Formula, Space group, Case, Functional, Volume [Å³ per atom]
ScTa2Al4, I4/mmm, -, HSE06, 18
intermetallic TaAu, "Cmme, No. 67", 5 GPa, SCAN+rVV10, 17
yttrium nickel boride YNiB2, "Amm2, No. 38", [100] axis strained uniaxially by +1.5%, CHGNet 0.3.0 (machine-learned potential), 14
intermetallic Nb3W4Mo, "P4/mmm, No. 123", -, PBEsol, 16
intermetallic Sc3In2Ga, "P4/mmm, No. 123", -, r²SCAN, 21
intermetallic TaNbNi6, "Cmmm, No. 65", -, LDA, 12
Ni4Zn3Al, I4/mmm, -, HSE06, 12
intermetallic Zr2TiZn, "P4_2/mmc, No. 131", -, r²SCAN, 19
Ba4In3Ga3Si2, Imm2, -, r²SCAN, 31
magnesium cadmium tin telluride Mg2CdSn2Te5, "R3m, No. 160", -, PET-MAD-S 1.6 (machine-learned potential), 38
Hf2 S3 Se3 Ti1, "R3, No. 146", -, r2SCAN+rVV10, 23
vanadium molybdenum aluminum nitride VMo2AlN4, "P3m1, No. 156", -, r²SCAN, 11